Calculations on wz-AlN with a cation-site Gd concentration of 33.3% ((0001) film at -1% biaxial strain, one quasi-random Al32Gd16N48 cell) with LDA (remark: the same calculation in r2SCAN+rVV10 missed its lab check) yield a kt2 (electromechanical coupling) of 9.5 %.
Calculations on wz-AlN:Ca,Ti with 16.7% Ca and 16.7% Ti as percentages of all cation sites ((0001) film at -2% biaxial strain, one quasi-random Al32Ca8Ti8N48 cell) with PBEsol (remark: the same calculation in r2SCAN+rVV10 missed its lab check) yield a kt2 (electromechanical coupling) of 4.7 %.